DFT results

When Al at the Ge position in PtZrGe (space group P6_3mc) (1 in 12) is calculated with r²SCAN, the ΔE_sub is -0.4 eV. When Cr at the Ta position in tantalum tetratelluride (TaTe4) (space group Cccm) (1 in 8) is calculated with MACE-MPA-0 (machine-learned potential) (remark: doubtful), the ΔE_sub is 1.3 eV. When Ag at the Co position in Co3Si (space group P6_3/mmc) (1 in 18) is calculated with HSE, the ΔE_sub is 1.8 eV. We ran DFT-LDA on P substituting for Se (next to 3 Zr) in HfZrS2Se2 (space group P2/m) (1 in 8) (remark: doubtful: it includes the strain energy of another functional's geometry) and found that its ΔE_sub is 1.9 eV. When Te at the Sb position (site 3 of 3) in Ga6PAs2Sb3 (space group P1) (1 in 6) is calculated with TPSS (remark: doubtful: it includes the strain energy of another functional's geometry), the ΔE_sub is 0.0 eV. When Sb substituting for Sn (5-fold site) in Ba2Pd4AuSn3 (space group C222) (1 in 9) is calculated with vdW-DF2 (remark: doubtful: it includes the strain energy of another functional's geometry), the ΔE_sub is -0.1 eV. When Au at the Pd position in B2 AlPd (space group Pm-3m) (1 in 16) is calculated with MACE-MPA-0 (machine-learned potential), the ΔE_sub is 1.1 eV. When Be at the Se position in β-indium monoselenide (1 in 16) is calculated with HSE06+D3(BJ) (remark: doubtful: it includes the strain energy of another functional's geometry), the ΔE_sub is 4.8 eV. When In at the Sn position in D019 SnMn3 (1 in 6) is calculated with PET-OMat-S (machine-learned potential), the ΔE_sub is 0.8 eV. When Zr at the Ti position (next to 8 Fe) in NiFe3Ti4 (space group Pmmm) (1 in 16) is calculated with vdW-DF3-opt2 (remark: doubtful: it includes the strain energy of another functional's geometry), the ΔE_sub is 0.8 eV. When Nb at the Hf position (5-fold site) in Hf3S4Te2 (space group C2/m) (1 in 9) is calculated with r2SCAN+D3(BJ), the ΔE_sub is 2.4 eV. We ran AM05 on Sb at the Si position in andalusite (Al2SiO5) (1 in 4) (remark: doubtful: it includes the strain energy of another functional's geometry) and found that its ΔE_sub is 7.1 eV. When Mn at the Mg position in TiMg (space group P4/nmm) (1 in 18) is calculated with HSE (remark: doubtful: it includes the strain energy of another functional's geometry), the ΔE_sub is -0.1 eV. When Nb at the vanadium position in VBa2S4 (space group I4/mmm) (1 in 5) is calculated with HSE (remark: doubtful: it includes the strain energy of another functional's geometry), the ΔE_sub is -2.2 eV. When O at the N position in InTi4GeN2 (space group P-6m2) (1 in 8) is calculated with HSE (remark: doubtful: it includes the strain energy of another functional's geometry), the ΔE_sub is -0.7 eV. When Ag at the Zn position (next to 4 Pt and 4 Zn) in Zn2PtZr (space group F-43m) (1 in 16) is calculated with HSE (remark: doubtful: it includes the strain energy of another functional's geometry), the ΔE_sub is 0.9 eV. We ran GGA-PBEsol on Hf at the La position in AuLaS2 (space group C2/m) (1 in 9) and found that its ΔE_sub is 2.0 eV. We ran r2SCAN+rVV10 on Sr substituting for Ti in tetragonal PbTiO3 (space group P4mm) (1 in 8) and found that its ΔE_sub is 6.2 eV. When Au at the Al position in zinc-blende aluminum nitride (1 in 16) is calculated with r²SCAN, the ΔE_sub is 8.3 eV. We ran GGA-PBEsol on Ir at the Co position (11-fold site) in Co6CaAs4 (space group P-6m2) (1 in 18) (remark: doubtful: the cells may be in different spin or electronic states, so their differences needn't come from the stated change) and found that its ΔE_sub is 0.2 eV. We ran GGA-PBEsol on F substituting for O (site 2 of 3) in Sr2TiPbO6 (space group P21/c) (1 in 24) and found that its ΔE_sub is -1.1 eV. When Pb at the In position in Al2InAs3 (space group Pmn2_1) (1 in 4) is calculated with r²SCAN (remark: doubtful), the ΔE_sub is 1.5 eV. We ran GGA-PBEsol on vanadium at the Zr position in ZrLa2SrO6 (space group R3) (1 in 4) and found that its ΔE_sub is 3.8 eV. We ran r2SCAN+SOC on Al at the Ge position (5-fold site) in NiCuLaGe2 (space group Cmme) (1 in 12) (remark: doubtful: it includes the strain energy of another functional's geometry) and found that its ΔE_sub is 0.7 eV. When Rh at the Ta position in tantalum diboride (TaB2) (space group P-3m1) (1 in 18) is calculated with optB88-vdW (remark: doubtful: it includes the strain energy of another functional's geometry), the ΔE_sub is 1.5 eV. When Pd at the Ni position (next to 6 Fe and 6 Ni) in Ni7Fe2 (space group P-31m) (1 in 21) is calculated with BEEF-vdW (remark: doubtful: it includes the strain energy of another functional's geometry), the ΔE_sub is 0.3 eV. We ran r2SCAN+rVV10 on Ru substituting for Co (9-fold site) in Co5Sn7 (space group I4mm) (1 in 15) and found that its ΔE_sub is -0.2 eV. When F at the N position (site 2 of 3) in Nb3CN2 (space group P-6m2) (1 in 16) is calculated with r²SCAN, the ΔE_sub is -0.1 eV. When In at the Ga position (site 3 of 4) in Ga8PAs7 (space group P2) (1 in 16) is calculated with r²SCAN, the ΔE_sub is 0.3 eV. When In substituting for Al (site 1 of 2) in W3Mo3Al2 (space group Pmm2) (1 in 8) is calculated with r2SCAN+SOC, the ΔE_sub is 1.8 eV. We ran WC on Se at the As position (site 6 of 6) in AlGaBAs3 (space group Pm) (1 in 24) (remark: doubtful: it includes the strain energy of another functional's geometry) and found that its ΔE_sub is 0.8 eV. When Ga at the Co position in NiCoB (space group Fdd2) (1 in 8) is calculated with r2SCAN+rVV10 (remark: doubtful: it includes the strain energy of another functional's geometry), the ΔE_sub is 0.5 eV.